Within PBEsol ΔSCF on r²SCAN+rVV10 geometries, a surface Sn atom (bonded to 5 O, and to F of the adsorbate; 1.5 Å below the adsorbate-free surface's top heavy atom) beside reacted MoF6 (split into F5Mo (on O and Sn) and F (on Sn)) on bare SnO$_{2}$ rutile (110) surface (adsorption density 0.78 nm⁻²) (remark: its lab check passed, but had no case like this; other products may be lower; less sure, as electrons probably drifted into a level that the hole pulls down) is found to have a Sn 3d5/2 core-level shift with respect to the substrate line of 0.61 eV.